Simulation summary

compound, symmetry, theory, remark, enthalpy of mixing ΔH_mix from the Cmmm end members Sr3MgIn2 and Sr3LiIn2 [meV per atom]
Sr6LiMgIn4, C2/m, rev-vdW-DF2, doubtful: it includes the strain energy of another functional's geometry, -1.533